{"compound": "CuCaLiSiS4", "space_group": "No. 7", "method": "r2SCAN", "remark": "without LO-TO splitting", "highest zone-center phonon frequency [cm-1]": 542}
{"compound": "K2CdSnTeSeS2", "space_group": "P1", "method": "r2SCANh", "remark": "without LO-TO splitting", "highest zone-center phonon frequency [cm-1]": 347}